formula	system	theory	remark	quadrupole coupling C_Q of ⁶⁷Zn [MHz]	field-gradient asymmetry η
InGaZnO4 (amorphous)	Zn atom (bonded to 3 O; to 4 O without the defect; 2.32 Å from the defect) at an O vacancy (charge 0; the missing O was bonded to 1 In, 1 Ga and 1 Zn; nearest metals In at 1.4 Å, Ga at 1.6 Å, Zn at 2.3 Å, Zn at 2.8 Å and Zn at 3.0 Å)	r²SCAN	such values missed their lab check; a learned potential made the glass	50.2	0.54